{"compound": "Mo5W2Nb", "space_group": "I4/mmm", "system": "neutral molybdenum vacancy (V_Mo) (next to 8 Mo), relative to the pure elements, supercell of 32 atoms", "method": "DFT-HSE06", "remark": "doubtful: it includes the strain energy of another functional's geometry", "formation energy [eV]": 4.57}
{"compound": "TiNbNi", "space_group": "Ima2", "method": "DFT-HSE06", "remark": "doubtful: it includes the strain energy of another functional's geometry", "formation energy [eV per atom]": -0.18}
{"compound": "Cu7Ag2", "space_group": "C2/m", "method": "DFT-HSE06", "density of states within about 0.4 eV of the Fermi level [states/eV per atom]": 0.239}
{"compound": "PtZr2Ge2 (100) surface", "space_group": "P4/mbm", "system": "6.5-Å-thick slab", "method": "r2SCAN+SOC", "remark": "doubtful: it includes the strain energy of another functional's geometry", "surface energy [J/m²]": 1.58}
{"compound": "AgAu3 (100) surface", "space_group": "I4/mmm", "system": "8.1-Å-thick slab", "method": "mBEEF", "remark": "doubtful", "density of states within about 0.2 eV of the Fermi level [states/eV per atom]": 0.329}
{"compound": "Ge5S2SeTe2", "space_group": "Cm", "method": "MACE-MPA-0 (machine-learned potential)", "remark": "without LO-TO splitting", "highest zone-center phonon [cm⁻¹]": 248}
{"compound": "ZrVI6", "space_group": "P-31m", "method": "B1WC", "remark": "not the ground state", "calculated widest gap near the Fermi level [eV]": 1.383, "calculated gap between filled and empty levels [eV]": 1.383, "largest spin moment on one atom [μB]": 2.532}
{"compound": "CrIr", "space_group": "P4/mmm", "method": "PBEsol+SOC", "density of states within about 0.2 eV of the Fermi level [states/eV per atom]": 0.953}
{"compound": "Bi2Se2Te", "system": "nanosheet", "method": "BLYP", "remark": "doubtful", "ionization energy [eV]": 5.12}
{"compound": "GeI2", "space_group": "R-3m", "system": "Te substituting for I (site 2 of 3), 4.17% Te", "method": "rev-vdW-DF2", "remark": "doubtful: the moment doesn't fit the electron count, so bands are partly filled on this k-mesh", "net spin moment of the cell [μB]": 0.689, "largest spin moment on one atom [μB]": 0.125}
{"compound": "TiSiO4 (100) surface", "space_group": "P-42_1m", "system": "6.6-Å-thick slab", "method": "rigid-ion Morse (force field)", "surface energy [J/m²]": 1.62}
{"compound": "BaMgZn2Ga2", "space_group": "P-3m1", "system": "Al substituting for Zn, 1 in 18", "method": "HSE12s", "density of states within about 0.4 eV of the Fermi level [states/eV per atom]": 0.400}
{"compound": "β-Cr2N", "method": "DFT-PBEsol", "formation energy [eV per atom]": -0.54, "measured": "formation enthalpy -25.6 kcal/mol (298 K)"}
{"compound": "BaYCuSe3", "space_group": "Cmcm", "system": "Ca substituting for Ba, 1 in 6", "method": "DFT-HSE06", "calculated widest gap near the Fermi level [eV]": 1.839, "calculated gap between filled and empty levels [eV]": 1.839}
{"compound": "AuHf6As2 (10-10) surface", "space_group": "P-62m", "system": "6.4-Å-thick slab", "method": "DFT-HSE06", "work function [eV]": 3.98}
{"compound": "CuAuZr", "system": "(100)-oriented slab, film thickness ~8 Å", "method": "WC", "work function [eV]": 3.54}
{"compound": "NiCo2Ta (0001) surface", "space_group": "R-3m", "system": "12.3-Å-thick slab", "method": "DFT-r2SCAN", "remark": "doubtful: it includes the strain energy of another functional's geometry", "surface energy [J/m²]": 2.70}
{"compound": "Hf2ScCaN4", "space_group": "Imma", "method": "HISS", "calculated band gap [eV]": 0.00}
{"compound": "AlNi4La2P3", "space_group": "P-4m2", "system": "neutral phosphorus vacancy (V_P) (4-fold site), calculated in a cell of 30 atoms", "method": "DFT-PBEsol", "density of states within about 0.4 eV of the Fermi level [states/eV per atom]": 0.684}
{"compound": "AlPd3Sc2", "space_group": "P-3m1", "method": "DFT-HSE06", "density of states within about 0.4 eV of the Fermi level [states/eV per atom]": 0.431}
{"compound": "NpH2", "space_group": "Fm-3m", "method": "DFT-r2SCAN", "remark": "not the ground state", "density of states within about 0.4 eV of the Fermi level [states/eV per atom]": 0.926, "spin polarisation near the Fermi level [%]": 65.74, "largest spin moment on one atom [μB]": 3.014}
{"compound": "Ni2Pd9Te", "space_group": "P4/mmm", "system": "neutral palladium vacancy (V_Pd) (site 4 of 4), calculated in a cell of 24 atoms", "method": "DFT-HSE06", "largest spin moment on one atom [μB]": 1.564}
{"compound": "Mg4La2AuAg", "space_group": "Amm2", "system": "Sn substituting for Mg (next to 2 Ag, 1 Au, 5 La and 4 Mg), 1 in 16", "method": "mBEEF", "remark": "doubtful: it includes the strain energy of another functional's geometry", "substitution energy [eV]": -0.63}
{"compound": "Cr5V4 (100) surface", "space_group": "I4/mmm", "system": "8.6-Å-thick slab", "method": "DFT (LDA)", "calculated band gap [eV]": 0.00}